Calculated properties

tetragonal ordered Cu₂Sb₀.₅As₀.₅ in #99, +2% strain along [100], no Poisson relaxation
functional: AM05
density of states within about 0.2 eV of the Fermi level: 0.314 states/eV per atom

orthorhombic ordered Ta₀.₅Nb₀.₅N in #25
functional: SCAN
density of states within about 0.2 eV of the Fermi level: 0.048 states/eV per atom

monoclinic ordered PtGe₀.₂₅Si₀.₇₅ in #6, uniaxially strained by -1% along [010]
functional: WC
density of states within about 0.2 eV of the Fermi level: 0.232 states/eV per atom

L12 Co₃Pt, at 15 GPa
functional: DFT-PBEsol
density of states within about 0.2 eV of the Fermi level: 1.214 states/eV per atom
mean Fermi velocity: 3.391 10⁵ m/s
spin polarisation near the Fermi level: -52.21 %
largest spin moment on one atom: 1.645 μB

Si7C in P-43m
functional: DFT-PBEsol
density of states within about 0.2 eV of the Fermi level: 0.056 states/eV per atom

cubic Pd₃Te in #225
functional: PW91
density of states within about 0.2 eV of the Fermi level: 0.462 states/eV per atom
mean Fermi velocity: 6.373 10⁵ m/s

rhombohedral W₄Ta in #166
functional: DFT-PBE
density of states within about 0.2 eV of the Fermi level: 0.396 states/eV per atom

Pd5Cu2 in C2/m
functional: DFT-PBE
density of states within about 0.2 eV of the Fermi level: 1.255 states/eV per atom

NbW2PdSi5 in Cm, on the lattice of NbW2GeSi5
functional: rev-vdW-DF2
density of states within about 0.2 eV of the Fermi level: 0.474 states/eV per atom

monoclinic HfTi₂NbN₄ in #10, at 16 GPa
functional: AM05
density of states within about 0.2 eV of the Fermi level: 0.381 states/eV per atom

CoAg2Al3 in P3m1, -3% uniaxial strain along [1-100]
functional: DFT-PBE
density of states within about 0.2 eV of the Fermi level: 0.501 states/eV per atom
spin polarisation near the Fermi level: -19.12 %
largest spin moment on one atom: 0.535 μB
uniaxial stress, positive in tension: -2.631 GPa

tetragonal InCrCN in #123
functional: PW91
density of states within about 0.2 eV of the Fermi level: 0.503 states/eV per atom
mean Fermi velocity: 3.789 10⁵ m/s
spin polarisation near the Fermi level: 51.47 %
largest spin moment on one atom: 2.691 μB

SrBiNO2 in I4/mcm
functional: DFT-PBEsol
remark: doubtful
density of states within about 0.2 eV of the Fermi level: 0.378 states/eV per atom

cubic Mo₃NbN₄ in #221
functional: WC
remark: doubtful
density of states within about 0.2 eV of the Fermi level: 0.575 states/eV per atom

Ba2TiTaO6 in Fm-3m
functional: DFT-PBEsol
density of states within about 0.2 eV of the Fermi level: 0.221 states/eV per atom

trigonal Zr₂HfSe₆ in #164
functional: DFT-r2SCAN
remark: doubtful
density of states within about 0.2 eV of the Fermi level: 0.228 states/eV per atom